{"compound": "Ti substituting for Ni at the coincidence interface of Si-terminated NiSi2(111) with O-terminated α-quartz SiO2(0001)", "system": "interfacial solute density of one atom per 0.88 nm², 7:4 surface cells in coincidence at 19.1°, SiO2 side strained by 2.4% and 2.4%", "method": "r2SCAN", "remark": "not checked against measurements; an idealized interface, with no sites tried inside the SiO2; the partner has distorted; the two sides sheared, so it depends on the coverage", "segregation energy from its most stable form, off the lattice sites beside an empty Ni site, in bulk NiSi2 (negative if bound) (most stable site) [eV]": -1.95}